Simulation summary

Oxygen incorporated on the nitrogen sublattice (O_N) (site 2 of 2) in trigonal CrNTa (P31m) (1 out of 9) was studied in BEEF-vdW, where its substitution energy E_sub equals -0.49 eV.
Within DFT (r2SCAN), the (10-10) surface of NbMo2 (P-3m1) (7.8 Å film) is found to have a work function of 3.93 eV.
A neutral O interstitial in TiMo2NbS8 (Imm2) (24-atom cell) was studied in GAM, where its average DOS within approximately ±0.4 eV of the Fermi level equals 0.230 states/eV per atom, its near-E_F spin polarization equals 2.07 %, its total spin magnetic moment of the cell equals 1.072 Bohr magnetons and its maximum local spin moment equals 0.275 Bohr magnetons.
Neutral interstitial silicon (Siᵢ) in hexagonal Mg₁₅Si (P6̄m2) (silicon-rich, 48 atoms/cell) was studied in MACE-MPA-0 (machine-learned potential), where its ΔE_f equals 0.70 eV.